Computed values

Calculations on a single Ir adatom at a B step (with a triangular microfacet), with Cu in every second site of its edge, of Ir(111) with transition-state theory on r²SCAN+rVV10 (remark: this method missed its lab check on barriers; the adatom is metastable, as it's lower once it enters or rearranges the surface; the added element's arrangement is assumed) yield a step-down hop rate per path at 25 °C of 1.7e-10 s⁻¹, a step-down hop rate per path at 100 °C of 4.7e-06 s⁻¹, a step-down hop rate per path at 250 °C of 0.56 s⁻¹ and a step-down hop rate per path at 400 °C of 360 s⁻¹. With transition-state theory on r²SCAN+rVV10 with PBEsol's prefactor, we obtain for a lone Co adatom on stepped Rh(111) at the B step (triangular microfacet) (remark: this method missed its lab check on barriers; the slab's magnetism may be an artefact) a step-down hop rate per path at 25 °C of 170 s⁻¹, a step-down hop rate per path at 100 °C of 19000 s⁻¹, a step-down hop rate per path at 250 °C of 4.1e+06 s⁻¹ and a step-down hop rate per path at 400 °C of 7.9e+07 s⁻¹. Calculations on one adsorbed Cu atom at a B-type step (triangular microfacet) of Cu(111) with an alternating Cu–Mg step edge with transition-state theory on RPBE with r²SCAN+rVV10's prefactor (remark: the same calculation in r2SCAN+rVV10 missed its lab check on barriers; the adatom is metastable, as it's lower once it enters or rearranges the surface; the added element's arrangement is assumed) yield a step-down hop rate per path at 25 °C of 43000 s⁻¹, a step-down hop rate per path at 100 °C of 1.9e+06 s⁻¹, a step-down hop rate per path at 250 °C of 1.5e+08 s⁻¹ and a step-down hop rate per path at 400 °C of 1.6e+09 s⁻¹.